Computed values

vdW-DF2 gives a tungsten-on-tantalum substitution in Ba3CaTa2O9 (P-3m1) (substitution level 1/6) (remark: doubtful: it includes the strain energy of another functional's geometry) an energy of substitution of 3.50 eV.

WC gives a neutral native lanthanum interstitial in La2Zn2In (P4/mbm) (30-atom simulation cell, with respect to the elemental phases) (remark: doubtful: it includes the strain energy of another functional's geometry) a formation enthalpy of 1.51 eV.

PET-OMAD-S (machine-learned potential) predicts that In5NAsP2Sb (Pm) has a longitudinal sound velocity vl (polycrystalline) of 4.053 km/s, a speed of sound (shear waves, polycrystal) of 2.020 km/s and a ΘD (elastic) of 229.5 K.

HSE gives Pu2O2S (P-3m1) a calculated energy separation between the highest filled and lowest empty states of 0.183 eV, a largest single-site spin moment (m_max) of 4.932 μ_B and a calculated largest gap near EF of 0.253 eV.

SG4 gives a neutral Te vacancy in NaAuPbTe2 (P-1) (30-atom cell, from the pure elements) (remark: doubtful: it includes the strain energy of another functional's geometry) a formation enthalpy of 1.70 eV.

r²SCAN predicts that an arsenic-on-tin substitution in Cu2SnTe3 (Cm) (substitution level 1/5) has a unit-cell parameter a of 7.480 Å, a lattice constant b of 12.91 Å, a lattice parameter c of 4.356 Å, a mean dopant–neighbour distance over the 4 closest atoms of 2.797 Å and a change in average atomic volume of -0.716 %.

GGA-PBEsol predicts that WIrRh (P21/m) has a bulk modulus of 347 GPa.

r2SCAN+D3(BJ) gives a sheet of CdSbO2F (P21/m) (1 layer) a conduction band minimum below the vacuum level of 3.50 eV.

MS-B86bl gives Cd4LaZn (Pmma) a mean density of states in a window of roughly ±0.4 eV centred on EF of 0.384 states/eV per atom.

vdW-DF-cx gives the (110) face of Ta3W2Mo (P4/mmm) (4.5 Å thick film) (remark: doubtful: it includes the strain energy of another functional's geometry) a specific surface energy of 3.40 J/m2.

HSE predicts that a bismuth-on-sulfur substitution (next to 1 Ag, 1 Cd and 2 In) in AgCd2InS4 (Cm) (substitution level 1/16) (remark: doubtful: the cell isn't fully relaxed) has a calculated largest gap near EF of 0.387 eV and a calculated energy separation between the highest filled and lowest empty states of 0.000 eV.

PET-OMat-S (machine-learned potential) predicts that CaLaIrCu (Amm2) (remark: without LO-TO splitting) has a highest phonon wavenumber at q = 0 (without LO–TO splitting) of 179 1/cm.